[LAK] Y2Rh3Sn5 (Cmc2_1), at the r2SCAN equilibrium geometry, lattice constants ordered a < c < b: areal ballistic conductance for transport normal to the (001) plane = 0.219 ×10¹⁵ S/m², areal ballistic conductance for transport normal to the (100) plane = 0.524 ×10¹⁵ S/m², areal ballistic conductance for transport normal to the (010) plane = 0.126 ×10¹⁵ S/m², areal ballistic conductance for transport normal to the (110) plane = 0.517 ×10¹⁵ S/m², areal ballistic conductance for transport normal to the (101) plane = 0.473 ×10¹⁵ S/m², areal ballistic conductance for transport normal to the (011) plane = 0.216 ×10¹⁵ S/m²
[HSE06] zinc oxide (ZnO), (V_Zn + H_i) complex, charge-state-specific ground-state geometry (remark: not checked against measurements): relaxation volume ΔV_rel of the +1 charge state, Fermi energy at the valence band edge = 6.3 Å3, relaxation volume at charge +1, Fermi level at the bottom of the conduction band = 8.8 Å3, linear strain dependence of the formation energy under in-plane biaxial tension on (001), defect charge +1, Fermi level pinned at the valence band edge = -96 meV/%, strain derivative of the defect formation energy for uniaxial stress along [100] (tensile strain positive), charge state +1, EF at the VBM, minimum over defect orientations = -28 meV/%, strain coefficient of the formation energy (tension positive) for uniaxial loading along [100] with free lateral relaxation, most positive over orientations, charge +1, Fermi level at EV = -25 meV/%
[r²SCAN+rVV10//rev-vdW-DF2] the reaction CH2CHCHCH2* + O* → CH2CHCHCH* + OH* on Ru(0001) (remark: the same calculation in rev-vdW-DF2 missed its lab check): reaction barrier referenced to the separately adsorbed reactants = 1.56 eV
[LDA] planar-constrained hexagonal h-AlN with 8.33% of the cations replaced by B and 8.33% by Lu, zero pressure, one Al40B4Lu4N48 SQS (remark: not checked against measurements): relative energy with respect to the wurtzite phase = 230.4 meV per formula unit
[r²SCAN+rVV10//rev-vdW-DF2] elementary step SiClN(C(CH3)(NCH3))(CH3)* → SiCl* + Me-amd* on the silicon-terminated (111) surface of CoSi2, Me-amd: N,N'-dimethylacetamidinate (remark: not checked against measurements): ΔE_rxn (species adsorbed separately) = -0.04 eV
[HSE06 on r²SCAN+rVV10 geometries] 180° wall between polar domains on the (21-30) plane of wurtzite Al0.667Ga0.333N, stepped IDB* (a kink each 2½ cells), propagating through movement of those kinks, one randomly drawn configuration (216 sites) (remark: not checked against measurements): areal energy density of the domain wall = 324 mJ/m²
[r2SCAN] Ta5Ge3 (I4/mcm), crystal structure from r2SCAN: ρ₀λ product along a (constant mean free path approximation) = 29.5 ×10⁻¹⁶ Ω m², resistivity–mean free path product for transport along c, constant-λ approximation = 23.1 ×10⁻¹⁶ Ω m², ρλ (constant λ, from direction-averaged σ) = 27.0 ×10⁻¹⁶ Ω m²
[rev-vdW-DF2//r²SCAN+rVV10] amorphous InGaZnO4 (6.9 OH/nm²), etch step *Ga + *OH + HCl(g) → *Ga-Cl + H2O(g) (HCl turning OH into H2O, with its Cl going to Ga), 1.16 nm² surface cell (remark: not checked against measurements; one patch of a glass that a learned potential made; the surface is metastable, as it has a lower form): adsorption energy of the reactant in the initial state, negative when bound = -0.43 eV, reaction energy at infinite separation of both reactants and products = -0.76 eV, energy of the adsorbed products relative to the separated reactants, before desorption = -1.29 eV, desorption energy of the product molecule = 0.54 eV